First-principles data

RPBE//rev-vdW-DF2 predicts that BH2 on Ru(10-15) (remark: the same calculation in rev-vdW-DF2 missed its lab check) has a formation energy (against BH3(g) and H2(g)) of -2.20 eV. HSE06 gives the V_Zr–V_O complex in HZO (Pc, #7) (polar orthorhombic phase, Hf and Zr in alternate (001) planes, charge -1, spin 1/2, on the O site with 1 Hf and 2 Zr at a mean 2.11 Å, about C1 symmetry, nucleus: O with 2 Zr at 2.07 to 2.15 Å, 1 Hf at 2.19 Å and 1 O at 2.21 Å, 2.21 Å from the atom with the most spin) (remark: this charge is never the stable one) a principal ¹⁷O hyperfine value (smallest in size) of -9.22 MHz, a principal ¹⁷O hyperfine value (middle in size) of -9.41 MHz, a principal ¹⁷O hyperfine value (largest in size) of -144 MHz and a core-polarization part of the isotropic ¹⁷O hyperfine coupling of 38.3 MHz. LDA predicts that w-GaN:La with La at 8.33% of cation sites (uniform switching path through layered-hexagonal, (0001) film, ε_biax = -3%, one quasirandom Ga44La4N48 cell) (remark: not checked against measurements) has a switching barrier of 561.6 meV per formula unit, an energy of the reversed state relative to the start, with the dopants left in place of 0.6 meV per formula unit and a spontaneous polarization (half the charge switched along c) of 142.5 μC/cm². DD-r²SCAN predicts that Hf_Ge in germanium (global-minimum configuration found for each charge state) has an isotropic principal value of the elastic dipole (positive if it expands the crystal) (charge 0) of 6.9 eV. ωB97X-D3(BJ) predicts that gaseous AgCl(CNMe) (name: chloro(methyl isocyanide)silver) has a Hirshfeld charge on the Ag atom of 0.28 e, a Hirshfeld charge on the Cl atom of -0.46 e and a Hirshfeld charge on the methyl isocyanide ligand of 0.19 e. rev-vdW-DF2 with spin-orbit coupling predicts that a 5-layer stack of WSe2 in AbA BcB CbC BcB CaC stacking (sites lettered from the bottom, anions in capitals) (remark: not checked against measurements) has a mean electrostatic potential at layer 2's atoms minus layer 1's (from the bottom) of -41.7 mV, a mean electrostatic potential at layer 3's atoms minus layer 2's (from the bottom) of -1.3 mV, a mean electrostatic potential at layer 4's atoms minus layer 3's (from the bottom) of -0.6 mV and a mean electrostatic potential at layer 5's atoms minus layer 4's (from the bottom) of -60.0 mV. ωB97M-V//ωB97X-D3(BJ) gives gaseous RuMeF (name: fluoro(methyl)ruthenium) a change in the cation's energy on relaxing from the neutral's geometry of -0.97 eV. r²SCAN predicts that the C_Si substitutional defect at the (103) symmetric [010]-tilt grain boundary in C11b WSi2 (one impurity atom per 1.00 nm²) (remark: not checked against measurements) has a Rice-Wang change in the work of separation per solute atom (negative if embrittling) (solute at its most stable site on either fracture surface) of -1.10 eV, a change in the work of separation per area (solute at its most stable site on either fracture surface) of -0.18 J/m² and a free-surface segregation energy from a substitutional site in bulk WSi2 (negative if bound) (solute at its most stable site on either fracture surface) of -2.44 eV. PBEsol with a finer k-mesh on r²SCAN+rVV10 geometries predicts that a shorted capacitor of wurtzite Al0.67Sc0.33N (0001) on Pt(111) and under Al(111) (8 cation planes thick, ordered alloy with zigzag chains of the rarer cation, fcc Pt and fcc Al strained to fit the film, abrupt single-domain model, polarized toward the top interface) (remark: the same calculation in HSE06 missed its lab check) has an electron barrier (interface that the polarization points away from) of 1.42 eV, an electron barrier (interface that the polarization points toward) of 0.75 eV, a hole barrier (interface that the polarization points away from) of 1.20 eV and a hole barrier (interface that the polarization points toward) of 1.87 eV. rev-vdW-DF2 predicts that solid Mo(C5H4tBu)2Br2 (P21212 molecular crystal, primitive cell of 2 formula units) has a mean Mo-Br bond length of 2.674 Å, a mean Mo-C bond length of 2.328 Å, a shortest intermolecular Br-H contact of 2.61 Å, a shortest intermolecular C-H contact of 2.76 Å and a shortest intermolecular H-H contact of 2.24 Å. PBE0-D3(BJ)/SMD//B3LYP-D4 predicts that the oxidation of the Si–Ge bond in the SiGe cluster model SiH3-GeH3 by HO2⁻ in water (3 additional explicit water molecules, 1 M etchant, stepwise oxidation) (remark: this method missed its lab check) has a Gibbs energy of the reactant complex relative to the separated reactants (25 °C) of 18.6 kJ/mol, a Gibbs energy of the first transition state relative to the separated reactants (Si-O forms, 25 °C) of 36.1 kJ/mol, a Gibbs energy of the intermediate relative to the separated reactants (adduct, 25 °C) of 15.1 kJ/mol, a Gibbs energy of the second transition state relative to the separated reactants (Ge-O forms, Si-Ge breaks and O-O breaks, 25 °C) of 42.1 kJ/mol and a Gibbs energy of the product complex relative to the separated reactants (25 °C) of -406.3 kJ/mol. HSE06 predicts that O vacancy close to the GaN(0001)/Al2O3 interface (GaN(000-1)/a-Al2O3, N face, interface 2, 1.1 Å into a-Al2O3, site coordinated by 3 Al) (remark: one site in one model) has a net spin moment (charge state +2) of 0.00 μB and a shortest distance across the vacancy, Al-Al (charge state +2) of 3.93 Å. LAK on r²SCAN geometries predicts that an In atom (neighbours O at 2.04, 2.08, 2.15, 2.19 and 2.28 Å; nearest metal Ga at 2.93 Å; 3.85 Å from the defect) at interstitial H (charge 0; as H on metal; nearest metals Zn at 1.8 Å, Ga at 2.3 Å, Zn at 2.4 Å, Ga at 2.5 Å and Ga at 3.3 Å) in amorphous InGaZnO4 quenched at 270 K/ps (remark: a learned potential made the glass; the structure isn't a minimum in HSE06; this form is never the stable one in HSE06) has a net s spin on the atom (in its PAW sphere) of 0.001 electrons, a net p spin on the atom (in its PAW sphere) of 0.000 electrons and a net d spin on the atom (in its PAW sphere) of 0.001 electrons. PBE0-D3(BJ)/SMD//B3LYP-D4 with no outer waters gives the aqueous conversion of [TaO(C2H4NO2)(OH)3]⁻ (distorted octahedral, singlet, ligand bound by 1 amine N and 1 carboxyl O) to [Ta(C2H4NO2)(OH)5]⁻ (pentagonal bipyramidal, singlet, ligand bound by 1 amine N and 1 carboxyl O) (balanced by liquid water; ligand, in any protonation state: glycinate) (remark: not checked against measurements) a standard Gibbs energy change at 25 °C of 24.8 kJ/mol. PBE0-D3(BJ)/SMD//B3LYP-D4 predicts that the aqueous cleavage of the Si-O bond of Si(OSiH3)3-OH (a cluster model of SiO2) by HF with acetic acid (3 further explicit waters, etchant at 1 mol/L, its parts already together, associative path) (remark: this method missed its lab check; in ωB97M-V/SMD it lies below a neighboring minimum, so is no barrier from that side) has a Gibbs energy of the second transition state relative to the separated reactants (H transfer, 25 °C) of 40.5 kJ/mol. DD-PBE0 on HSE06 geometries predicts that Ni on Si's site in diamond cubic Si (Fd-3m) (charge -2, spin 1, about C3v symmetry, nucleus: Si with 4 Si at 2.36 to 2.37 Å, 3.8 Å from the atom with the most spin, mean of 6 alike) has a net spin on the atom (in its Voronoi cell) of 0.039 electrons. r²SCAN+rVV10 gives 0.7 HF/nm² adsorbed on fluorinated α-Al2O3(0001) with an initial bridging-F coverage of 15.3 nm⁻² (surface unit cell of 1.37 nm²) a shift of the vacuum level from the unmodified surface (against the potential deep in the slab) of 0.44 eV. r²SCAN-D4//ωB97X-D3(BJ) gives the gas-phase silylation SiH(CH3)3 + Si2H6 → CH3Si(CH3)2SiH3 + SiH4 (remark: not checked against measurements) a reaction enthalpy at 298 K of 3.5 kJ/mol. transition-state theory on r²SCAN+rVV10 predicts that the reaction Si-O + H2 → Si-H + H-O of one molecule with one Si-O bond in B- and P-doped silica glass with B:P:Si = 3:2:14 (simulated as Si28B6P4O75) (attack on the Si of an SiO4 unit at one 1.6 Å bond chosen for a low saddle point, leaving O shared by 2 Si with a bridging angle of 149°) (remark: not checked against measurements; the glass is a bond-switching model; other bonds change too; a higher saddle may lie on the way; no tunnelling or back reaction) has a log10 of the prefactor in s⁻¹ (including the zero-point term, 25 °C) of 11.4, a log10 of the rate constant in s⁻¹ (once the molecule is beside the bond, 400 °C) of 0.4, a log10 of the rate per bond in s⁻¹ (in equilibrium with the gas at 1 bar, 400 °C) of -6.7, a log10 of the prefactor in s⁻¹ (including the zero-point term, 400 °C) of 11.8, a log10 of the rate constant in s⁻¹ (once the molecule is beside the bond, 900 °C) of 5.3 and a log10 of the rate per bond in s⁻¹ (in equilibrium with the gas at 1 bar, 900 °C) of -1.1. PBEsol predicts that the Rh vacancy on the Si-terminated (001) surface of MnP-type RhSi (unreconstructed, termination with the lowest surface energy) (remark: the same calculation in r2SCAN missed its lab check on pure metals' adatoms; a lower path may exist; may depend on the cell's size; this ideal face wouldn't be stable in equilibrium) has a migration barrier (along [010]) of 0.83 eV and a migration barrier (across [010]) of 1.17 eV. rev-vdW-DF2//r²SCAN+rVV10 gives the etch step *MoBr2 + *Br → MoBr3(g) (the Mo is an adatom, and takes Br from the terrace) on Mo(110) with 3.6 Br per nm² on its terrace (1.12 nm² cell) (remark: not checked against measurements; a higher saddle may lie on the way; a lower path may exist; other bonds change too; the open-shell product is less sure) an overall barrier (largest rise from any state to a later one, desorption included) of 6.38 eV. HSE06 on r²SCAN geometries gives InAs (F-43m) with Be on 3.7% of the In sites (6.6×10²⁰ cm⁻³) (periodic array of neutral dopants, at the undoped r2SCAN+rVV10 lattice, no spin-orbit coupling) (remark: not checked against measurements) a Fermi level below the valence band edge of 0.207 eV and a Fermi level below the conduction band edge of 0.619 eV. RPBE ΔSCF on r²SCAN+rVV10 geometries gives an N atom (bonded to 2 H, and to 2 Ru of the surface) of intact adsorbed NH2 on clean RuAl(110) (1.00 nm⁻² coverage) (remark: not checked against measurements) a core-level N 1s binding-energy shift (relative to N bonded to 3 H in gaseous NH3, after adding the adsorbate-free surface's work function) of -2.51 eV. PBEsol predicts that P at the Cu(111)/Ta2N(0001) coincidence interface (trigonal Ta2N, Ta-terminated) (solute coverage 1 atom per 0.72 nm², 13:9 coincidence cell, 13.9° rotation, Ta2N strained -1.2% and -1.2%) (remark: not checked against measurements; an idealized interface, with no sites tried inside the Ta2N) has a segregation energy from a substitutional site in bulk Cu (negative if bound) (most stable site) of -0.87 eV.